First-principles data

[r2SCAN-L] ScVFe2 (space group P4/mmm) (remark: doubtful): Fermi velocity averaged over the Fermi surface = 1.805 10⁵ m/s
[HSE06] MnCo3B2 (space group Fmm2): calculated E_gap = 0.0 eV
[r²SCAN] K2HgGeSe4 (space group I-42m, No. 121), substitutional iodine on the selenium site, 1-in-16 replacement: substitution energy E_sub = 0.6 eV
[HSE06] MnPt7Ge2 (space group I4/mmm, No. 139), (100)-oriented surface, film thickness 5.9 Å: N(E) within ~0.2 eV of EF = 0.407 states/eV per atom, spin polarisation in the vicinity of the Fermi level = 1.97 %, max. atomic spin moment ms = 4.516 μB
[HSE06] AgZnPO4 (space group I-4, No. 82), (100)-oriented surface, film thickness 7.7 Å: IP = 8.0 eV
[PBEsol] Mg2Ga (space group P-62m, No. 189), (10-10)-oriented surface, film thickness 13.4 Å: surface formation energy = 0.8 J/m^2
[SevenNet-l3i5+D3(BJ) (machine-learned potential)] double perovskite LiLa2NbO6 (remark: without LO-TO splitting): maximum zone-center phonon frequency (no LO-TO splitting) = 686 cm^-1
[r²SCAN] Si5Ge7N16 (space group P1): unit-cell parameter a = 5.810 angstrom, length of lattice vector b = 7.995 angstrom, cell parameter along the c axis = 8.020 angstrom
[MACE-MPA-0 (machine-learned potential)] NiCu3Ag3Zn (space group Amm2, No. 38): G_Hill = 33.70 GPa, Young's modulus E in the Hill approximation = 91.28 GPa, largest normal-mode wavenumber at the simulation cell's Brillouin-zone center = 198.4 cm^-1, mixing enthalpy with respect to P4/mmm NiCu6Zn and P4/mmm NiAg6Zn = 61.16 meV atom⁻¹, Poisson's ratio νH in the Hill approximation = 0.354, longitudinal wave velocity of the polycrystalline aggregate = 4.033 km s⁻¹
[WC] Nb2Ru (space group I4/mmm, No. 139), neutral nitrogen interstitial, 27-atom supercell, Ru-rich conditions (remark: doubtful: it includes the strain energy of another functional's geometry): formation energy E_f = -1.7 eV
[MACE-MPA-0 (machine-learned potential)] V2NiSi2 (space group C2/m), Fe substituting for Ni, 1 in 6: substitution energy E_sub = 0.4 eV
[r²SCAN] CrPt4Cu3 (space group C2/m, No. 12), substitutional gold on the copper site (next to 4 Cr and 8 Pt), 1-in-12 replacement: N(E) within ~0.4 eV of EF = 0.639 states/eV per atom, total spin moment per cell = 12.99 μB, max. atomic spin moment ms = 3.105 μB